Calculated properties

We ran harmonic transition-state theory on r²SCAN+rVV10//rev-vdW-DF2 on surface decomposition of CO$_{2}$* to CO* + O* on the Si termination of NbSi$_{2}$(10$\bar{1}$2) (remark: the same calculation in rev-vdW-DF2 missed its lab check on barriers; the surface itself rearranges) and found that its log10 of the rate constant of the forward reaction in s⁻¹ at 200 °C is 11.3, its log10 of the rate constant of the forward reaction in s⁻¹ at 300 °C is 11.6, its log10 of the rate constant of the forward reaction in s⁻¹ at 400 °C is 11.7 and its base-10 logarithm of the per-site reverse rate constant in s⁻¹ at 300 °C and unit coverages is -2.6.

We ran r²SCAN+rVV10 on the reaction O-H* + Ru(EtCp)(NC4H4) → O-Ru(EtCp)* + pyrrole (Ru(EtCp)(NC4H4) = (ethylcyclopentadienyl)(pyrrolyl)ruthenium) on amorphous HfO2 with 6.7 OH per nm² (1.19 nm² cell) (remark: this method missed its lab check on barriers; one patch of a glass that a learned potential made) and found that its E$_{TS}$ − E$_{IS}$, with the adsorbed state as initial state (IS) is 1.72 eV and its apparent barrier (transition state vs. separated reactants) is -0.17 eV.

When the reaction Si-CH3 + HF → Si-F + CH4 of one molecule with one Si-CH3 bond in Si$_{30}$C$_{10}$O$_{55}$H$_{30}$ supercell representing OSG (SiCOH) with 1 terminal methyl per 3 Si (site-averaged over 3 representative bonds) is calculated with PBE0-D3(BJ) on r²SCAN+rVV10 geometries (remark: barely checked against measurements; the glass is a bond-switching model; probably about 0.2 eV too low, to judge by coupled cluster on molecules), the saddle-point energy (isolated molecule + pristine glass taken as zero) is 1.56 eV and the activation energy relative to the molecule's lowest-energy state next to the bond is 2.01 eV.

We ran ωB97M-V without VV10//ωB97X-D3(BJ) on gaseous GeCl(OEt) (name: chloro(ethoxo)germanium) (remark: not checked against measurements) and found that its static isotropic electronic polarizability α$_{iso}$ is 11.1 Å^3.

We ran PBEsol on a Li dopant on an Al site (LiAl) in α-alumina (No. 167) (charge state -2) and found that its minimum principal value of the onsite force-constant tensor Φ$_{ii}$ of the lithium atom is 4.1 eV/Å², its on-site force constant of Li along the intermediate principal axis is 6.5 eV/Å² and its maximum principal value of the onsite force-constant tensor Φ$_{ii}$ of the lithium atom is 6.5 eV/Å².

When the elementary step CCHCHCCHC* + * → CCHCHC* + CHC* on Ru(0001) is calculated with optB88-vdW//rev-vdW-DF2 (remark: not checked against measurements), the ΔE$_{rxn}$ (species adsorbed separately) is 0.01 eV.

When an In atom (bonded to 6 O; 3.60 Å from the defect) at an O vacancy holding one H (charge -1; as H on metal; the missing O was bonded to 2 In and 1 Ga; nearest metals Ga at 2.0 Å, In at 2.7 Å, In at 3.0 Å, In at 3.1 Å and In at 3.4 Å) in amorphous In-Ga-Zn oxide (In:Ga:Zn = 10:1:1) is calculated with r2SCAN (remark: not checked against measurements; a learned potential made the glass; it may ionize in a larger cell; metals trap two of the electrons, and in HSE06 such forms are almost never as stable as charge +1; includes a lasting rearrangement of the glass; without the cell's charged background, about 0.2 eV higher per unit of positive charge; with the core hole its sign may differ), the initial-state In 1s binding energy relative to the average for indium in the defect-free film is 0.00 eV and the initial-state chemical shift of the In 1s XPS binding energy from the same atom's defect-free value is 0.08 eV.

When an interstitial Si atom (Si$_\text{i}$) in B3 aluminum antimonide is calculated with r²SCAN+rVV10 with HSE06 band edges (remark: a lower state may be missing; a further charge may be stable), the highest stable charge q is 2 e.

When a substrate-free ZrO$_{2}$ film 5 cation layers thick, cut parallel to the (100) plane of the monoclinic P21/c crystal (nothing adsorbed on either face) is calculated with HSE06 on r²SCAN+rVV10 geometries (remark: not checked against measurements), the γ$_{surf}$ (mean of both faces) is 1.85 J/m^2, the relative energy ΔE referenced to monoclinic P21/c bulk is 639.3 meV per cation and the abs(E$_{vac}$(top face) − E$_{vac}$(bottom face)) is 0.30 eV.

When the gas-phase dissociative ionization e⁻ + SnMe(NH2) → Sn(NH2) + CH3⁺ + 2 e⁻ is calculated with PBE0-D3(BJ)//ωB97X-D3(BJ) (remark: not checked against measurements), the 0 K thermochemical threshold energy is 12.39 eV.

When the ligand transfer F* + Al(CH3)3 → CH3* + AlF(CH3)2, which hands CH3 to the added Al atom (originally bonded to 5 F) on α-AlF$_{3}$(01$\bar{1}$2) + 1 AlF$_{3}$ (1.92 nm² slab cell) is calculated with r²SCAN+rVV10, the equilibrium length of the newly formed C-Al bond in the optimized product structure is 1.91 angstrom.

We ran ωB97M-V//ωB97X-D3(BJ) on the gas-phase dissociative ionization e⁻ + Rh(EtCp)(cod) → Rh(cod)⁺ + EtCp + 2 e⁻ (cod: 1,5-cyclooctadiene) (remark: not checked against measurements) and found that its 0 K thermochemical threshold energy is 9.90 eV.

When gaseous V(OiPr) (name: isopropoxovanadium) is calculated with PBE0-D3(BJ)//ωB97X-D3(BJ) (remark: the triplet is spin-contaminated, so the true gap may differ much), the E(triplet) − E(quintet) is 0.61 eV.

We ran rev-vdW-DF2 with HSE06 band edges on an interstitial Mg atom (Mg$_\text{i}$) in α-silicon nitride (Δμ$_{i}$ = 0 for all elements, relative to the elemental phases) (remark: a lower state may be missing; not checked against measurements) and found that its formation energy with the Fermi level at midgap is 1.32 eV and its equilibrium charge state for a mid-gap Fermi level is 2 e.

We ran r²SCAN+rVV10 on the reaction O-H* + GaEt3 → O-GaEt2* + C2H6 (first ligand exchange) on hydroxylated rutile SnO$_{2}$(110) (4.7 terminal OH nm⁻², 4.7 bridging OH nm⁻²) (in-plane supercell area 1.29 nm²) (remark: not checked against measurements; sensitive to the slab's thickness) and found that its adsorption energy before reaction (negative if bound) is -1.04 eV.

When gaseous GaMe2(OH) (name: hydroxodimethylgallium) is calculated with PBE0-D3(BJ)//ωB97X-D3(BJ) (remark: not checked against measurements; the ion is at best metastable), the EA_ad is -0.05 eV and the anion vertical detachment energy is 0.80 eV.

When WCl$_{3}$ adsorbed on the W(110) surface is calculated with r²SCAN+rVV10//rev-vdW-DF2 (remark: the same calculation in rev-vdW-DF2 missed its lab check on binding energies; some starts fell apart, so it may be short-lived), the harmonic Gibbs free energy of adsorption at 10 Pa and 200 °C is -4.34 eV, the harmonic Gibbs free energy of adsorption at 10 Pa and 300 °C is -4.05 eV and the harmonic Gibbs free energy of adsorption at 10 Pa and 400 °C is -3.76 eV.

We ran HSE06 on the F-H pair (F$_\text{i}$–H$_\text{i}$) in low quartz (silica) (charge -1, spin 1/2, about C1 symmetry, nucleus: Si with 4 O at 1.66 to 1.72 Å and 1 F at 1.70 Å, 2.18 Å from the atom with the most spin) (remark: this charge is never the stable one; the isotropic part lacks core polarization) and found that its ²⁹Si a$_{iso}$ is 17.8 MHz and its silicon-29 dipolar hyperfine coupling constant (A∥ − A$_{iso}$)/2 is -0.92 MHz.

We ran r2SCAN on Ga-doped InAs (F-43m, 6.25% of In sites substituted, 1.1×10²¹ cm⁻³) (periodic dopant array, charge state q = 0, cell fixed to the undoped r2SCAN+rVV10 lattice, no SOC) (remark: not checked against measurements) and found that its change in VBM energy due to doping, with the host atom cores as reference is -0.014 eV, its Bloch character retained by the valence band edge is 99 %, its gallium character of the valence band edge is 1.1 %, its CBM energy of the doped crystal relative to the pristine CBM, after alignment at the host cores is -0.062 eV, its spectral weight retained by the conduction band edge is 99 % and its Ga character at the bottom of the conduction band is 3.6 %.

When the reaction AlI3* → Al vacancy + AlI3(g) at a top Al atom (originally bonded to 4 F and 2 O) on amorphous-phase AlOF (after surface restructuring, in a cell of 1.39 nm²) is calculated with RPBE//r²SCAN+rVV10 (remark: not checked against measurements; a state may be metastable; one site of one small amorphous model), the E$_{des}$ of the etch product is 0.45 eV.

We ran r²SCAN+rVV10 on a 180° wall with an (100) wall plane in the polar o-phase (Pca2_1) of Hf$_{0.5}$Zr$_{0.5}$O$_{2}$ (with the tetragonal pattern reversed and the polar layers in register, cations ordered in planes that alternate along c) (remark: not checked against measurements) and found that its DW energy is 264.8 mJ/m², its energy barrier for collective wall migration by one step (O remains in its cation tetrahedron) is 943.8 mJ/m², its 0 K critical field E$_{c}$ for uniform domain wall translation without oxygen leaving its cation tetrahedron is 89 MV/cm, its ΔP across the wall (O staying in its cation tetrahedron) is 107.8 μC/cm2 and its dilation across the domain wall is -5 pm.

When the gas-phase dissociative electron attachment e⁻ + PF2Cl → PFCl⁻ + F is calculated with r²SCAN-D4//ωB97X-D3(BJ) (remark: not checked against measurements), the 0 K thermochemical threshold energy is 4.19 eV.

We ran rev-vdW-DF2//r²SCAN+rVV10 on MoOCl4 adsorbed on a free monolayer of MoS2 (coverage 0.72 per nm², intact) (remark: not checked against measurements; the gap nearly closes, so it's sensitive to the cell and method) and found that its binding energy to the surface (negative if bound) is -0.52 eV.

We ran r2SCAN on a silicon dangling bond back-bonded to one oxygen and two germanium atoms near the interface of HfO$_{2}$/SiO$_{2}$ on Si$_{0.75}$Ge$_{0.25}$(001) biaxially strained to match silicon (0.4 Å into the Si0.75Ge0.25 from interface 4, the lower (001) face of Si0.75Ge0.25 against SiO2, total charge 0, reaction: Si-H + HF → Si-F + H2) (remark: one path at one site in one model; not checked against measurements) and found that its initial-state energy relative to the isolated neutral passivated site and gas-phase HF is -0.83 eV, its transition-state energy relative to the isolated neutral passivated site and gas-phase HF is 1.10 eV and its reaction energy for infinitely separated reactants and products is -1.37 eV.

We ran LDA + Kubo-Greenwood on PBEsol geometries on randomly distributed C_N substitutional defects in ditantalum nitride (No. 164) (mean over directions with stationary atoms, defect-to-lattice-site ratio 12.1:100, or 36% of the nitrogen positions) (remark: not checked against measurements; the extrapolation to zero broadening is over 20% unsure; may be somewhat high, as the method gives the perfect crystal a resistivity too) and found that its residual electrical resistivity is 5.4 uOhm cm and its ratio of residual resistivity ρ$_{0}$ to defect content is 0.45 μΩ cm per % of sites.

When the reaction B-C + H2O → B-OH + H-C of one molecule with one B-C bond in Si$_{28}$B$_{24}$N$_{54}$C$_{8}$H$_{10}$ model of amorphous SiBCN with 8 at.% hydrogen (at one representative 1.55 Å B–C bond, attacked B coordinated by 2 N and 1 C, leaving C by 2 B and 2 Si at 99°, 111° and 118° to that bond) is calculated with PBE0-D3(BJ) on r²SCAN+rVV10 geometries (remark: barely checked against measurements; the glass is a bond-switching model; this glass's gap and easiest reactions may be those of defects; probably about 0.2 eV too low, to judge by coupled cluster on molecules), the saddle-point energy (isolated molecule + pristine glass taken as zero) is 1.45 eV and the activation energy relative to the molecule's lowest-energy state next to the bond is 2.03 eV.

We ran optB88-vdW//rev-vdW-DF2 on the reaction Mo(PF)F2* → MoF2* + PF* on Mo(110) (remark: the same calculation in rev-vdW-DF2 missed its lab check) and found that its activation energy from the adsorbed reactant is 0.38 eV.

When an adatom of Sn on free-standing monolayer 2H-MoTe2 is calculated with HSE06 (remark: such sites, shapes and spins missed their lab check), the Sn–Te bond length to the nearest neighbor (q = -1) is 2.85 angstrom, the Sn height above the top atomic layer in charge state -1 is 2.68 angstrom and the Bader partial charge on the Sn atom, cell charge -1 is 0.06 e.

We ran r2SCAN on F migration by the interstitial mechanism in TiAl3 (I4/mmm) (at the highest saddle for diffusion within the (001) plane, F next to 3 Al and 1 Ti) and found that its QTAIM atomic charge q(F) is -1.08 e and its volume of the F atom's Bader basin is 9.9 Å^3.

When the aqueous cleavage of the Si-H bond of Si(OSiH3)3-H (a cluster model of silicon's native oxide) by HF2⁻ (3 further explicit waters, etchant at 1 mol/L, associative path) is calculated with DLPNO-CCSD(T)/CBS//B3LYP-D4 plus ωB97M-V/SMD solvation (remark: this method missed its lab check), the maximum Gibbs energy rise from the reactants or any minimum to a later transition state at 25 °C is 90.0 kJ mol⁻¹ and the common logarithm of the transition-state theory (TST) rate per bond per second in 1 molar etchant at 25 °C is -3.0.

We ran HSE06 on r²SCAN geometries on an O atom (bonded to 2 In and 2 Zn; to 3 In and 1 Zn without the defect; 2.55 Å from the defect) at interstitial H (charge -1; as H on metal; nearest metals In at 1.8 Å, In at 2.1 Å, Zn at 2.6 Å, Ga at 3.1 Å and In at 3.2 Å) in non-crystalline In–Ga–Zn oxide with [In]:[Ga]:[Zn] = 3:1:2 (remark: such values missed their lab check; a learned potential made the glass; usually not the lowest form at this charge) and found that its ¹⁷O NMR quadrupolar coupling parameter C_Q is -3.39 MHz.

We ran PBEsol with a finer k-mesh on r²SCAN+rVV10 geometries on the Ir/o-Hf$_{0.5}$Zr$_{0.5}$O$_{2}$/Ir stack in short circuit ((001)-oriented Pca2_1 film, (110)-oriented metal) (8 cation planes in the ordered alloy film, lattice mismatch taken up by straining the fcc iridium, sharp-interface monodomain model, polarization relative to the cubic fluorite parent) (remark: the same calculation in r2SCAN+rVV10 missed its lab check; includes any change in the interface's bonding) and found that its change in electron barrier height on polarisation reversal (pointing away from the electrode minus towards it) is -0.09 eV.